Simulation summary

When wz-AlN with a cation-site Sc concentration of 50% ((0001) film at -2% biaxial strain, one quasi-random Al24Sc24N48 cell) is calculated with HSE06 on r2SCAN+rVV10 geometries (remark: this method missed its lab check), the computed VBM–CBM gap (counting any defect levels) is 4.40 eV.

When polar orthorhombic (Pca21) HfO2 with Ni on 6.25% of the cation sites and compensating vacancies on 3.12% of the O sites (stress-free, one quasi-random Hf30Ni2O62 cell, uniform polarization reversal through the tetragonal structure) is calculated with HSE06 on r2SCAN+rVV10 geometries (remark: the tetragonal structure is distorted), the computed VBM–CBM gap (at the transition state) is 4.40 eV.

We ran HSE06 on r2SCAN+rVV10 geometries on a (001) superlattice of perovskite SrTiO3 and BaZrO3 (1 and 1 cation planes in turn, stress-free, space group Pc) (remark: not checked against measurements) and found that its computed VBM–CBM gap is 4.26 eV.

We ran r²SCAN on the polar o-phase of Hf<sub>0.5</sub>Zr<sub>0.5</sub>O<sub>2</sub> (Pca2₁) (clamped to the polar phase's (001) plane at -3% biaxial strain, in its own lowest orientation, one quasi-random Hf16Zr16O64 cell) (remark: not checked against measurements) and found that its computed VBM–CBM gap is 4.54 eV.